crystal & space group & system & method & B$_{0}$ [GPa] \\
\hline
lithium aluminum diselenide & R3m & - & PET-OMat-S (machine-learned potential) & 32 \\
Hf3Mo3C4Si2 & P-3m1 & - & SevenNet-l3i5 (machine-learned potential) & 210 \\
CuRu & Pm$\bar{3}$m & in the RuAl lattice & GGA-PBEsol & 183 \\
O$_{6}$Sc$_{2}$TiZn & R3 & - & MACE-MPA-0 (machine-learned potential) & 111 \\